Calculated properties

- K2Be2Si3O9 in P21/c: r2SCAN single-crystal elastic constant C11 133 GPa, single-crystal elastic constant C12 46.9 GPa, single-crystal elastic constant C13 57.6 GPa, single-crystal elastic constant C22 150 GPa, single-crystal elastic constant C23 37.5 GPa, single-crystal elastic constant C33 151 GPa
- Al2 Ca1 Te4 in Cccm: r2SCAN+rVV10 single-crystal elastic constant C11 83.2 GPa, single-crystal elastic constant C12 17.1 GPa, single-crystal elastic constant C13 16.3 GPa, single-crystal elastic constant C22 51.9 GPa, single-crystal elastic constant C23 14.0 GPa, single-crystal elastic constant C33 55.2 GPa